BaTixGe1−xO3 (x = 0.25)/LaScO3, strained to BaTi0.25Ge0.75O3 (001)
functional: a dielectric-dependent hybrid+SOC
hole barrier from the first layer into the second layer: -0.180 eV
calculated Eg(first layer): 3.231 eV
calculated Eg(second layer): 6.212 eV